compound & symmetry & system & functional & remark & result \\
\hline
half-Heusler BiPtYb & - & Pd_Pt center, substituted fraction x = 1/16 & HSE06 & doubtful: it includes the strain energy of another functional's geometry & ΔE_sub 0.1 eV \\
Au8PdMg2 (001) surface & C2/m & 18.6 Å thick layer & SOGGA & - & electronic DOS in a window of about ±0.2 eV centered on the Fermi energy 0.320 states/eV per atom \\